We ran hybrid DFT (HSE06) on Al₂CoRu₂Nb in Pmma and found that its ΔHf is -0.6 eV/atom.